Computed values

Crystal & Symmetry & Functional & Near-Fermi-level density of states (DOS, window half-width ≈ 0.4 eV) [states/eV per atom] \\
\hline
Cl$_{3}$OW & Cmcm & HSE06 hybrid DFT & 0.524 \\